{"formula": "Ru2AlP", "sg": "P21", "xc": "r2SCAN", "energy of formation [eV/atom]": -0.6}